First-principles data

B1WC run on Rb4SbAsSn2H2 [Pm] finished: calculated band gap = 0.99 eV
SOGGA run on NbCo4Al [F-43m] finished: electronic density of states near the Fermi level (within about 0.4 eV) = 1.241 states/eV per atom, spin polarisation in the vicinity of the Fermi level = -1.02 %, maximum site-projected spin moment = 0.021 μB
HSE06 run on MnFe2Ni [I4/mmm], (100) slab, 6.9 Å film finished: electronic density of states near the Fermi level (within about 0.2 eV) = 0.257 states/eV per atom, spin polarisation in the vicinity of the Fermi level = -23.60 %, maximum site-projected spin moment = 4.085 μB
r2SCAN+rVV10 run on ordered WTe1.5S0.5 [Cm] finished: mean atomic volume = 24.0 Å^3/atom
BEEF-vdW run on ThPo2Br2 [C2/m], (001) slab, 13.5 Å film finished: conduction band minimum below the vacuum level = 5.04 eV
r2SCAN+D3(BJ)-ATM run on LuCuO3 [Pnma], (100) slab, 12.2 Å film finished: conduction band minimum below the vacuum level = 5.79 eV
SCAN+rVV10 run on NiC4N2H8O4 [C2/m], F_O, 1 in 8 (remark: doubtful: it includes the strain energy of another functional's geometry) finished: energy of substitution = 1.20 eV
BEEF-vdW run on Rh5Al [Cmmm] finished: electronic density of states near the Fermi level (within about 0.2 eV) = 1.160 states/eV per atom
HSE06 run on PtPdSi [P4/nmm], neutral V_Pd, 24-atom cell finished: electronic density of states near the Fermi level (within about 0.4 eV) = 0.167 states/eV per atom
PBEsol run on CrFe3Ir4 [I4/mmm], (100) slab, 7.5 Å film (remark: doubtful) finished: net magnetization = 0.72 μB/atom
r²SCAN run on CaPt4Si2 [P4_2/mnm], Na_Ca, 1 in 4 finished: lattice constant a = 7.774 angstrom, lattice parameter c = 3.785 angstrom, mean distance between the dopant and its 20 nearest neighbours = 3.293 angstrom, per-atom volume change ΔV/V_0 = -0.502 %
r²SCAN run on MgSc2Pd3 [P4/mmm] finished: formation energy = -0.87 eV atom⁻¹
HSE06 run on SrMg3Cu8 [P3m1] finished: electronic density of states near the Fermi level (within about 0.4 eV) = 0.286 states/eV per atom
HSE06 run on ordered AlP0.4Sb0.6 [I-4m2], O_P, 1 in 10 finished: calculated max. energy gap near E_F = 0.532 eV, calculated E_gap (HOMO-LUMO) = 0.532 eV, net magnetic moment of the simulation cell (spin only) = 1 μB
LAK run on K2TlFeO4 [I-4], Pb_Fe, 1 in 4 (remark: not the ground state) finished: net magnetic moment of the simulation cell (spin only) = 14.07 μB, maximum site-projected spin moment = 3.987 μB
r²SCAN run on Au2Ga2Sn [P6_3/mmc], (0001) slab, 6.4 Å film finished: surface energy σ = 0.79 J m-2
AM05 run on NaAg3HfS4 [P-43m], neutral Ag-on-S antisite, 36-atom cell, from the pure elements (remark: doubtful: it includes the strain energy of another functional's geometry) finished: formation energy E_f = 4.43 eV
PET-MAD-S 1.6 (machine-learned potential) run on CdCN2 [R-3m] finished: formation energy = -0.07 eV atom⁻¹
PBEsol run on Fe3Pt4In [Pmmm] finished: mean atomic volume = 14.4 Å^3/atom
PET-OMat-S (machine-learned potential) run on Ru2Co3Ni [P3m1], (11-20) slab, 6.5 Å film finished: surface energy σ = 2.56 J m-2
PBEsol run on InGaP2 [P3m1], (11-20) surface, 8.0 Å film finished: ionization energy = 5.44 eV
PBEsol run on ZrTaCoSi2 [I-4m2], (100) slab, 5.7 Å film finished: calculated band gap = 0.00 eV
PBEsol+DMFT run on CuZrP2 [P4/nmm], Mn_Cu, 1 in 8 finished: long-time d-shell moment in the paramagnet (maximum over sites) = 2.657 μB, highest instantaneous on-site magnetic moment of the d electrons = 2.985 μB
r²SCAN run on WMoPtAl9 [P312], Zn_Al (site 4 of 4), 1 in 27 finished: energy of substitution = 0.19 eV